{"formula": "Mg₂In", "sg": "P1̄, no. 2", "xc": "r2SCAN meta-GGA", "width of the energy range where the principal components of Re ε differ in sign [eV]": 0.00, "mean interband ε″ (800–2500 nm)": 55}